Calculated properties

At the HSE level, PrTeSe₂ (Cmcm, orthorhombic) (remark: 4f levels left out) shows a computed band gap of 0.00 eV.
According to r²SCAN+rVV10, Ag3CdSbSi2Se5 (P1) (no spin) has a computed least direct gap of 0.34 eV.
According to HSE, CaTi₂SnO₆ (Amm2, orthorhombic) has a formation energy of -2.82 eV per atom.
According to a learned potential, on slabs that it relaxed and DFT didn't, KPdGa2Ge (C2221) (face: (0 1 0)) has a mean surface energy of the equilibrium shape, from slabs that a learned potential relaxed and DFT didn't of 0.71 J/m², a share of the equilibrium shape on its main form of face, from slabs that a learned potential relaxed and DFT didn't of 18 %, a flatness of the equilibrium shape, from slabs that a learned potential relaxed and DFT didn't of 1.097, an elongation of the equilibrium shape, from slabs that a learned potential relaxed and DFT didn't of 1, a sphericity of the equilibrium shape, from slabs that a learned potential relaxed and DFT didn't of 0.96 and a share of the equilibrium shape on {010}, from slabs that a learned potential relaxed and DFT didn't of 6 %.